DFT results

Compound & Symmetry & Case & Functional & Remark & Result \\
\hline
InAl3P4 & P-43m & Co on In's site, an ordered alloy & DFT-HSE06 & this method missed its lab check on levels & 0–0 transition energy for electron capture starting from charge state 0 2.10 eV; reorganization energy for electron capture by the q = 0 defect 0.21 eV; average phonon energy for electron capture in charge state 0 36 meV; Huang–Rhys factor (lower bound) for electron capture in the 0 charge state 5.9; classical barrier for nonradiative electron capture in the 0 charge state 4.22 eV; emission peak energy for radiative electron capture in charge state 0 1.89 eV \\
HfO$_2$ in the tetragonal P42/nmc phase with 9.38% yttrium and 9.38% vanadium substitution on the cation sublattice & - & stress-free, Hf$_{26}$Y$_3$V$_3$O$_{64}$ SQS supercell, one configuration & r2SCAN+rVV10 & - & volume per cation 33.39 Å^3 \\